DFT results

When the reaction O-H* + MoO2Cl2 → O-MoO2Cl* + HCl at a full inhibitor layer of benzotriazole (bound by benzotriazole + OH* → C6H4N3* + H2O; 2.1 per nm²), less one molecule per cell, on amorphous SiO₂ with 4.1 OH/nm² (surface cell area 1.45 nm²) is calculated with r²SCAN+rVV10 (remark: one patch of a glass that a learned potential made; the reference layer relaxed to a lower form; the slab has a lower form), the H–Cl distance between the reacting atoms in the transition state is 1.54 Å, the Mo–O distance between the reacting atoms in the transition state is 2.00 Å, the minimum reacting O-H separation at the transition state among 3 is 1.05 Å, the reacting O-H distance at the transition state, longest of 3 is 1.42 Å and the Mo–Cl distance between the reacting atoms in the transition state is 2.66 Å.

We ran r²SCAN+rVV10 on the reaction O-H* + MoOCl4 → O-MoOCl3* + HCl at a full inhibitor layer of acetic acid (bound by AcOH + OH* → C2H3O2* + H2O; 5.4 per nm²), less one molecule per cell, on amorphous Al2O3 with 7.2 OH per nm² (1.11 nm² cell) (remark: a surface atom is drawn up, over an unknown barrier; an unconfirmed saddle; one patch of a glass that a learned potential made; the reference layer relaxed to a lower form; the slab has a lower form) and found that its H–Cl distance between the reacting atoms in the transition state is 1.52 Å, its Mo–O distance between the reacting atoms in the transition state is 1.88 Å, its O–H distance between the reacting atoms in the transition state is 1.26 Å and its Mo–Cl distance between the reacting atoms in the transition state is 2.94 Å.